DFT results

r2SCAN+rVV10 run on Ag2PbThBr8 in P-1 finished: ΔE_hull = 60 meV atom⁻¹, cohesive energy of the solid = 3.48 eV per atom, ρ_calc = 5.54 g/cc, SOC-corrected formation energy = -1.147 eV per atom
r²SCAN run on LaPdCuAu in R3m finished: ρ × λ (worst axis) = 37.4 ×10⁻¹⁶ Ω m²
r²SCAN run on Au3GaSn in P2_1/m finished: optical reflectivity R at 450 nm = 65 %, optical reflectivity R at 550 nm = 69 %, optical reflectivity R at 633 nm = 72 %, optical reflectivity R at 650 nm = 73 %
HSE run on Rb2Pb2BiSb in P3m1 finished: computed VBM–CBM gap = 0.53 eV
r2SCAN+rVV10 run on La4Cu3Sb8 in P-4m2 finished: La 5d projected DOS at the Fermi level (states/eV per La atom) = 0.25, La 4f projected DOS at the Fermi level (states/eV per La atom) = 0.095, Cu 3d projected DOS at the Fermi level (states/eV per Cu atom) = 0.12, Sb 5s projected DOS at the Fermi level (states/eV per Sb atom) = 0.024, Sb 5p projected DOS at the Fermi level (states/eV per Sb atom) = 0.36
r²SCAN run on HfZr2Rh2PdAl3 in Amm2 finished: average Hf Bader charge = 1.62 e, average Zr Bader charge = 1.59 e, average Rh Bader charge = -2.56 e, average Pd Bader charge = -3.01 e, average Al Bader charge = 1.11 e
r²SCAN run on RaIrF6 in R-3m finished: site-projected magnetic moment of Ir = 0.51 μ_B
r²SCAN run on Y4PtZn in F-43m finished: elastic stiffness constant C11 = 104 GPa, elastic stiffness constant C12 = 41.4 GPa, elastic stiffness constant C44 = 25.3 GPa
r²SCAN run on La2PdAu3Zn4 in P-4m2 finished: ρ × λ (worst axis) = 29.4 ×10⁻¹⁶ Ω m²
r2SCAN+rVV10 run on La4IrSe2S in P2/m finished: reflection dip wavelength λ_dip = 610 nm, dip reflectance = 20 %
r²SCAN run on Ca2NiRuGe2 in P-4m2 finished: average Bader volume per Ca atom = 14.9 Å³, average Bader volume per Ni atom = 14.4 Å³, average Bader volume per Ru atom = 19.4 Å³, average Bader volume per Ge atom = 26.9 Å³
r2SCAN+rVV10 run on C8H10Li4O13 in C222_1 finished: n(H 1s) per atom summed over filled states = 0.5, occupied H 1s band center relative to the valence band maximum = -5.98 eV, n(C 2p) per atom summed over filled states = 2.2, occupied C 2p band center relative to the valence band maximum = -5.60 eV, n(O 2p) per atom summed over filled states = 4.8, occupied O 2p band center relative to the valence band maximum = -3.27 eV